First-principles data

Formula	Case	Method	Remark	Result
gas-phase dissociative electron attachment e⁻ + NiCp2 → NiCp⁻ + Cp	-	PBE0-D3(BJ)//ωB97X-D3(BJ)	not checked against measurements; a ground state's spin is unsure	thermochemical threshold E$_{th}$(0 K) 2.73 eV
CF$_2$ on a Ge(100)-(2×1) slab whose dimer atoms each carry one Cl	coverage 0.78 per nm², intact	rev-vdW-DF2//r²SCAN+rVV10	not checked against measurements; distant slab atoms move, so it may depend on the cell's size; at best metastable, as a reacted form is lower in r2SCAN+rVV10; a bond of the surface opens	E$_{ad}$ (negative values indicate attraction to the surface) -0.89 eV